First-principles data

We ran hybrid DFT (HSE06) on Te on O's site in monoclinic ZrO2 [P21/c] (on the O site with 3 Zr neighbours at a mean 2.09 Å, net spin 1 μB at charge +3 and 0 μB at charge +2, in a metastable form at charge +3) (remark: it has rearranged away from the named sites; one charge is never the lowest (negative U); the host also self-traps holes; such energies were too low in their lab check) and found that its vertical emission energy for recombination of a valence band hole with the defect in charge state +2 is 1.08 eV and its E_abs for hole photoemission to the valence band from q = +3 (vertical) is 2.95 eV.
When B on Si's site in Si2N2O [Cmc21] (in its lowest form at each charge) is calculated with DFT (r2SCAN) (remark: not checked against measurements), the charge-state -1 relaxation volume, Fermi level pinned to the valence band edge is -6.2 Å^3, the ΔV_rel (q = -1, EF = EC) is -16.9 Å^3, the dE_f/dε_∥ ((001) biaxial strain, tension positive, charge state -1, EF = E_VBM) is 87 meV/% and the strain derivative of the defect formation energy under uniaxial tension along [100], charge state -1, Fermi level at the VBM is 24 meV/%.
When the reaction O-GaEt2* + NH3 → O-GaEt(NH2)* + C2H6 (co-reactant's ligand exchange; following O-H* + GaEt3 → O-GaEt2* + C2H6; the grafted Ga is bonded to one O and one OH of the surface) on SiO₂(101) surface (α-cristobalite) bearing 4.9 OH/nm² as single silanols (A = 1.63 nm² per surface cell) is calculated with transition-state theory on HSE06-D3(BJ)//r2SCAN+rVV10 (remark: r2SCAN+rVV10 missed its lab check on barriers), the log10[k(400 °C)/s⁻¹], starting from the adsorbed state is 3.2.
We ran RPBE ΔSCF on r2SCAN+rVV10 geometries on a C atom (in C8H10O2Ru; bonded to 3 H and C; one of 2 alike) of the adsorbed product of the step Ru(dmbd)(CO)3 → Ru(dmbd)(CO)2* + CO* (dmbd = 2,3-dimethylbutadiene) on adsorbate-free Co(0001) (at a coverage of 1.19/nm²) (remark: not checked against measurements; the product may have lower forms) and found that its core-level C 1s binding-energy shift (relative to C bonded to 3 H and C in gaseous Ru(dmbd)(CO)3, after adding the adsorbate-free surface's work function) is -1.55 eV.
We ran DFT (r2SCAN) on the 12 O atoms (those within 4 Å of the defect) at an O vacancy (charge 0; the missing O was bonded to 2 In and 2 Zn; nearest metals Zn at 1.8 Å, In at 1.9 Å, Zn at 2.2 Å, In at 2.5 Å and In at 2.9 Å) in amorphous oxide with a metal composition of In:Ga:Zn = 2:1:2 (remark: not checked against measurements; a learned potential made the glass; it may ionize in a larger cell) and found that its initial-state ⟨EB(defect) − EB(no defect)⟩ for the O 1s level of the same atoms is 0.11 eV.
When the unimolecular gas-phase decomposition of the rearranged CFClI₂ monocation to CClI₂⁺ + F is calculated with ωB97M-V//ωB97X-D3(BJ) (remark: not checked against measurements), the D(0 K) is 2.65 eV.
When an isolated neutral Fe–Ba atom pair (head-on approach along the lowest potential curve found, at the stated c.m. energy) is calculated with scalar-relativistic r2SCAN (remark: not checked against measurements), the closest-approach distance at 1000 eV is 0.624 Å and the closest-approach distance at 3000 eV is 0.4488 Å.
When Ru(chd)(CO)2 adsorbed on Ru(10-11) (chd: 1,3-cyclohexadiene) is calculated with rev-vdW-DF2 (remark: this method missed its lab check; some starts fell apart, so it may be short-lived), the formation energy referenced to solid Ru and gas-phase CH₄, H₂O and H₂ is 6.39 eV.
When CH₂CH₂CH₂C(a) → CHCH₂CH₂C(a) + H(a) on the Ir(111) facet is calculated with optB88-vdW//rev-vdW-DF2 (remark: not checked against measurements), the energy change of the surface reaction, each species adsorbed on its own is 0.14 eV.
When interstitial O near the a-HfO₂/a-InGaZn₄O₇ interface (7.1 Å into the amorphous InGaZn4O7 from interface 1, bonded to 1 In + 1 O + 1 Zn at charge 0, bonded to 1 Ga + 1 In + 1 Zn at charge -2, Fermi level at the VBM of amorphous InGaZn4O7, against O2 molecules) is calculated with DFT (r2SCAN) (remark: one site in one model; the defect moves or rebonds away from this site; not converged with the cell's size; not checked against measurements), the formation energy for a defect charge of -2 is 2.15 eV.
When the reaction NH2* + H* → NH3(g) (recombinative desorption) at two neighbouring top atoms (Al-NH2 and Al-H) on otherwise H-covered AlN(0001) (H on three top atoms in four, 1.00 nm² cell) is calculated with rev-vdW-DF2//r2SCAN+rVV10 (remark: r2SCAN+rVV10 missed its lab check on barriers; the path was followed in a higher electronic state; the surface rearranged as it relaxed), the barrier height ΔE‡ is 2.39 eV, the transition-state energy relative to the adsorbed products is 0.55 eV and the largest energy rise from any state to any later state along the reaction coordinate, including product desorption is 3.91 eV.
When an In atom (neighbours O at 2.06, 2.09, 2.12, 2.15 and 2.17 Å; nearest metal In at 3.23 Å; 3.88 Å from the defect) at interstitial H (charge +1; as a hydroxyl; nearest metals Ga at 2.4 Å, In at 2.6 Å, In at 2.9 Å, In at 3.1 Å and In at 3.3 Å) in amorphous oxide with a metal composition of In:Ga:Zn = 10:1:1 is calculated with DFT (r2SCAN) (remark: such values missed their lab check, which had only other elements; a learned potential made the glass; includes a lasting rearrangement of the glass), the ¹¹⁵In quadrupole coupling C_Q (eQV_zz/h) is 194 MHz and the EFG asymmetry parameter η is 0.43.
We ran rev-vdW-DF2 on atomic Si on the Rh(111) surface (1.8 Si atoms/nm², most stable site) and found that its lowest of the three vibrational frequencies of Si (host atoms fixed) is 205 1/cm, its second lowest of the three Si normal-mode frequencies in a rigid host is 209 1/cm and its highest of three vibrational eigenfrequencies with only the Si atom free to move is 333 1/cm.
When the reaction O-H* + Ti(NMe2)4 → O-Ti(NMe2)3* + HNMe2 (Ti(NMe2)4 = tetrakis(dimethylamido)titanium) on amorphous HfO₂ surface with an OH density of 6.7 nm⁻² (A = 1.19 nm² per cell) is calculated with r2SCAN+rVV10 (remark: one patch of a glass that a learned potential made; other bonds change too), the r(Ti–O) for the bond formed, product structure is 1.83 Å.
We ran optB88-vdW//rev-vdW-DF2 on CH3CH adsorbed on Al-terminated γ-TiAl(110) (remark: the same calculation in rev-vdW-DF2 missed its lab check) and found that its formation energy relative to CH₄(g) and H₂(g) is 1.29 eV.
We ran r2SCAN ΔSCF on r2SCAN+rVV10 geometries on a surface O atom (bonded to Ti, and to Hf of the adsorbate; accepting an H bond from O; 0.2 Å above the adsorbate-free surface's top heavy atom) beside reacted HfCp(NMe2)3 (turned into C11H24HfN3 (with H from the slab, on O)) on hydroxylated anatase TiO2(001), with 4.7 terminal OH per nm² (coverage 0.78 per nm²) (remark: its lab check passed, but had no case like this; the real surface's full reconstruction is left out; other products may be lower) and found that its O 1s XPS binding energy referred to the vacuum level of the surface before adsorption and calibrated to a single measured peak is 535.19 eV, its O 1s chemical shift referenced to the substrate's own O 1s line is -0.46 eV, its O 1s core-level shift excluding final-state screening, relative to the same line of the substrate is -0.65 eV and its O 1s XPS shift due to final-state effects, measured from the substrate's own peak is 0.19 eV.
When the CHC* + O* → C2* + OH* step on the (111) surface of Pt is calculated with optB88-vdW//rev-vdW-DF2 (remark: the same calculation in rev-vdW-DF2 missed its lab check), the barrier height from the separately adsorbed reactants is 1.48 eV.
We ran DFT (r2SCAN) on wurtzite GaN co-doped with Mg (25% of cation sites) and Si (25% of cation sites) (fully relaxed, single Ga₂₄Mg₁₂Si₁₂N₄₈ SQS) (remark: not checked against measurements) and found that its unit-cell dimension a is 3.166 Å and its lattice constant c is 5.098 Å.
We ran ωB97M-V//ωB97X-D3(BJ) on gaseous Ru(allyl)I(CO)3 (name: (allyl)tricarbonyliodoruthenium) and found that its contribution of ruthenium 4d atomic orbitals to the molecular orbital holding the excess electron in the rearranged anion is 40 %, its contribution of carbon 2p atomic orbitals to the molecular orbital holding the excess electron in the rearranged anion is 24 %, its contribution of carbon 2s atomic orbitals to the molecular orbital holding the excess electron in the rearranged anion is 12 %, its contribution of iodine 5p atomic orbitals to the molecular orbital holding the excess electron in the rearranged anion is 8 %, its contribution of oxygen 2p atomic orbitals to the molecular orbital holding the excess electron in the rearranged anion is 8 % and its fraction of the rearranged anion's excess-electron orbital lying outside the occupied free-atom shells is 7 %.
We ran CCSD(T)//ωB97X-D3(BJ) on the gas-phase dissociative electron attachment e⁻ + GeH2(iPr) → GeH(iPr)⁻ + H (remark: not checked against measurements) and found that its thermochemical threshold at 0 K is 1.50 eV.
We ran r2SCAN+rVV10 on rescaled rev-vdW-DF2 geometries on the B_Si defect 3.8 Å beneath the Co/Si-terminated (110) surface of CoSi₂ (remark: the same calculation in rev-vdW-DF2 missed its lab check on pure metals) and found that its substitution energy of B for Si (B referenced to gas-phase BH₃ minus 3/2 H₂, Si to solid Si) is 0.49 eV.
When a Mg atom (in C5H5Mg; bonded to 5 C, and to 2 Ru and Al of the surface) of reacted MgCp2 (split into C5H5Mg (on Al and Ru) and C5H5 (on Ru)) on bare RuAl (110) substrate (at a coverage of 1.00/nm²) is calculated with r2SCAN ΔSCF on r2SCAN+rVV10 geometries (remark: its lab check passed, but had no case like this; its calibration, in a metal, may not carry over; other products may be lower), the binding energy of the Mg 2p3/2 photoemission line (zero at the Fermi level, calibrated using one measured line) is 49.57 eV.
We ran DFT-PBEsol on w-ZnO:Mg with Mg at 33.3% of cation sites ((0001) thin film, in-plane biaxial strain -1%, one Zn₃₂Mg₁₆O₄₈ quasirandom supercell, homogeneous ferroelectric switching along the path through the planar h-BN-like configuration) (remark: not checked against measurements) and found that its polarisation switching barrier is 253.3 meV per formula unit and its ΔE between final and initial polarization states, E_final − E_initial, with dopants kept on their original sites is -0.1 meV per formula unit.
We ran PBE0-D3(BJ)/SMD//B3LYP-D4 on the aqueous Si-Si bond oxidation reaction SiH₂(SiH₃)-SiH₃ + H₂SO₅ (cluster model of silicon) (one-step oxidation by 1 molar preassociated etchant with 3 added explicit waters) (remark: this method missed its lab check) and found that its complexation free energy at 25 °C (reactant complex minus separated reactants) is 31.8 kJ mol⁻¹, its Gibbs energy of the transition state relative to the separated reactants (2 Si-O bonds form, Si-Si breaks, O-O breaks and 2 H transfers, 25 °C) is 113.0 kJ/mol and its G_rel of the product complex (25 °C, reference: infinitely separated reactants) is -447.4 kJ mol⁻¹.
When gaseous OsO3 (name: osmium trioxide) is calculated with r2SCAN-D4//ωB97X-D3(BJ), the vertical ionization potential is 11.23 eV.
We ran scalar-relativistic CCSD(T) on an isolated neutral H–K atom pair (classical trajectories on the repulsive branch of the lowest potential curve found, at the stated c.m. energy) (remark: not checked against measurements) and found that its σm at 100 eV is 0.835 Å².
When an ordered monolayer of the thiol C10H5F17S (R-SH → RS* + H*, R = 1H,1H,2H,2H-perfluorodecyl, H* on a surface anion) on bare α-Al2O3(0001) (2.04 molecules per nm², 2 per cell) is calculated with rev-vdW-DF2 (remark: not checked against measurements; a surface atom has sunk, which raises the work function, and another form may be as low), the reaction energy per molecule relative to the uncoated surface and gas-phase molecules (negative = favorable) is -2.57 eV and the SAM formation energy per area vs the unfunctionalized surface and gas-phase precursor (favorable when negative) is -5.3 eV/nm².
When the C–Ge complex (C(N)–Ge(Si)) in β-silicon nitride [P6₃/m] (charge state -1, at the N site coordinated by 3 Si at 1.73–1.74 Å) is calculated with DFT (r2SCAN) (remark: such values missed their lab check; the frozen core may make Si's shifts 10 to 20% too large), the initial-state shift in Si 2p core-electron binding energy (ΔCEBE) from its perfect-crystal value, for a single atom 2.2 Å from the defect center is -1.40 eV, the initial-state shift in Si 2p core-electron binding energy (ΔCEBE) from its perfect-crystal value, for a single atom 2.3 Å from the defect center is -1.38 eV, the initial-state shift in Si 2p core-electron binding energy (ΔCEBE) from its perfect-crystal value, for a single atom 3.2 Å from the defect center is -0.53 eV, the initial-state shift in Si 2p core-electron binding energy (ΔCEBE) from its perfect-crystal value, for a single atom 3.3 Å from the defect center is -0.40 eV and the initial-state shift in Si 2p core-electron binding energy (ΔCEBE) from its perfect-crystal value, for a single atom 3.8 Å from the defect center is -0.54 eV.
When the Si–O bond-breaking reaction of the SiO₂ model cluster Si(OSiH₃)₃-OH with HF and AcOH in water (with 3 extra water molecules treated explicitly, 1 mol L⁻¹ preassembled etchant, via an associative pathway) is calculated with LC-ωPBE-D3(BJ)/SMD//B3LYP-D4 (remark: this method missed its lab check), the overall free-energy barrier ΔG‡ (25 °C, largest climb from the reactants or any earlier minimum) is 57.8 kJ mol⁻¹ and the log10(k_Eyring/s⁻¹) per bond at 25 °C with 1 mol/L pre-associated etchant is 2.7.
When the reaction NbCp2* → Nb(Cp)* + (Cp)* on Si-terminated NbSi2(10-12) is calculated with harmonic transition-state theory on optB88-vdW//rev-vdW-DF2 (remark: the same calculation in rev-vdW-DF2 missed its lab check on barriers), the log10 of the forward rate coefficient in s⁻¹ at 200 °C is 11.5, the log10 of the forward rate coefficient in s⁻¹ at 300 °C is 11.9, the log10 of the forward rate coefficient in s⁻¹ at 400 °C is 12.1 and the 300 °C reverse rate constant per site at unit coverages, log10(k/s⁻¹) is 1.4.
We ran harmonic transition-state theory on r2SCAN+rVV10//rev-vdW-DF2 on the reaction cyclo[CH(O)CH2CH2CHCHCH2CH2CH]* → cod* + O* on Cu(111) (cod: 1,5-cyclooctadiene) (remark: the same calculation in rev-vdW-DF2 missed its lab check on barriers) and found that its log10 of the forward rate coefficient in s⁻¹ at 200 °C is 5.8, its log10 of the forward rate coefficient in s⁻¹ at 300 °C is 7.2, its log10 of the forward rate coefficient in s⁻¹ at 400 °C is 8.1 and its 300 °C reverse rate constant per site at unit coverages, log10(k/s⁻¹) is 5.0.
We ran PBE0-D3(BJ)//ωB97X-D3(BJ) on the gas-phase conversion of MoF₆ to Mo(CH₃O)F₅ via protonolysis by CH₃OH with release of HF (remark: the same calculation in ωB97M-V missed its lab check on activation energies) and found that its enthalpic barrier at 298 K from infinitely separated reactants along the singlet reaction path is 39.5 kJ mol⁻¹.